Task: estimate the RPBE//rev-vdW-DF2 result for N2O on the (0001) surface of ruthenium precovered with 7.9 CO species per nm² (surface cell area 1.02 nm²) (remark: the same calculation in rev-vdW-DF2 missed its lab check on clean surfaces; an adsorbed state may be short-lived).
Answer: change in adsorption energy from the clean surface (positive if weaker) 0.89 eV

Task: estimate the RPBE//rev-vdW-DF2 result for SiH2Cl2 adsorbed on Ni-terminated δ-Ni2Si(100) (axes b < a < c) precovered with 2.9 CH2CHCH2 per nm² (surface cell area 1.05 nm²) (remark: the same calculation in rev-vdW-DF2 missed its lab check on clean surfaces; the layer rearranges into a higher form than its reference, and a lower one may exist; it may split as it lands).
Answer: change in adsorption energy from the clean surface (positive if weaker) 0.97 eV

Q: What does r2SCAN+rVV10//rev-vdW-DF2 give for Ni(CO)4 on Al/Ni-terminated NiAl(110) with 12.8 preadsorbed Al atoms/nm² (surface cell area 0.94 nm²) (remark: the same calculation in rev-vdW-DF2 missed its lab check on clean surfaces; the surface itself rearranges; an adsorbed state may be short-lived; it binds differently on the clean surface)?
A: The change in adsorption energy from the clean surface (positive if weaker) is 0.02 eV.

Task: estimate the r2SCAN+rVV10//rev-vdW-DF2 result for Al(CH3)3 on the (111) surface of rhodium precovered with 7.0 CH3 species per nm² (surface cell area 1.01 nm²) (remark: the same calculation in rev-vdW-DF2 missed its lab check on clean surfaces; the slab's lower magnetic state isn't used; it binds differently on the clean surface).
Answer: change in adsorption energy from the clean surface (positive if weaker) 2.15 eV

Q: What does rev-vdW-DF2 give for MoCp(CO)2(NO) adsorbed on Mo(110) precovered with 4.6 H per nm² (surface cell area 1.75 nm²) (remark: this method missed its lab check on clean surfaces; an adsorbed state may be short-lived; it may split as it lands)?
A: The change in adsorption energy from the clean surface (positive if weaker) is 0.06 eV.

Q: What does RPBE//rev-vdW-DF2 give for Ir(EtCp)(chd) adsorbed on Ir(111) precovered with 7.4 O per nm² (1.61 nm² cell, chd: 1,3-cyclohexadiene) (remark: the same calculation in rev-vdW-DF2 missed its lab check on clean surfaces; includes a transfer of charge that depends on the cell, and is probably overstated; an adsorbed state may be short-lived; it binds differently on the clean surface)?
A: The change in adsorption energy from the clean surface (positive if weaker) is -0.39 eV.

Q: What does optB88-vdW//rev-vdW-DF2 give for Cu(hfac)2 adsorbed on Al-terminated θ-CuAl2(001) precovered with 1.1 hfac per nm² (1.83 nm² cell, hfac: hexafluoroacetylacetonate) (remark: the same calculation in rev-vdW-DF2 missed its lab check on clean surfaces; the surface itself rearranges; the layer rearranges into a higher form than its reference, and a lower one may exist; it may split as it lands)?
A: The change in adsorption energy from the clean surface (positive if weaker) is 0.24 eV.

Q: What does RPBE//rev-vdW-DF2 give for Ni(acac)2 adsorbed on Ni/Si-terminated NiSi(111) precovered with 1.3 acac per nm² (1.54 nm² cell, acac: acetylacetonate) (remark: the same calculation in rev-vdW-DF2 missed its lab check on clean surfaces; it binds differently on the clean surface)?
A: The change in adsorption energy from the clean surface (positive if weaker) is 0.88 eV.

Q: What does optB88-vdW//rev-vdW-DF2 give for C/C54-TiSi2(111) (Si-terminated, 13.2 preadsorbed Si/nm²) (surface cell area 1.36 nm²) (remark: the same calculation in rev-vdW-DF2 missed its lab check on clean surfaces; the surface itself rearranges; the search may have missed a lower arrangement of the layer)?
A: The change in adsorption energy from the clean surface (positive if weaker) is -0.08 eV.

Task: estimate the r2SCAN+rVV10//rev-vdW-DF2 result for SiH3SiH2 on Si-precovered (16.1 nm⁻²), Si-terminated CoSi2(111) (surface cell area 1.12 nm²) (remark: the same calculation in rev-vdW-DF2 missed its lab check on clean surfaces; a bond is so stretched that an adsorbate may be little more than its pieces).
Answer: change in adsorption energy from the clean surface (positive if weaker) 0.85 eV

Task: estimate the RPBE//rev-vdW-DF2 result for atomic H adsorbed on Co/Si-terminated CoSi(100) precovered with 3.8 CO per nm² (surface cell area 1.56 nm²) (remark: the same calculation in rev-vdW-DF2 missed its lab check on clean surfaces; the clean surface's cell may differ in width).
Answer: change in adsorption energy from the clean surface (positive if weaker) 0.07 eV

Q: What does r2SCAN+rVV10//rev-vdW-DF2 give for AlH(CH3)2F adsorbed on Al-terminated RuAl(100) precovered with 13.0 F per nm² (1.07 nm² cell) (remark: the same calculation in rev-vdW-DF2 missed its lab check on clean surfaces; the surface itself rearranges; the layer rearranges into a higher form than its reference, and a lower one may exist; it binds differently on the clean surface)?
A: The change in adsorption energy from the clean surface (positive if weaker) is 2.02 eV.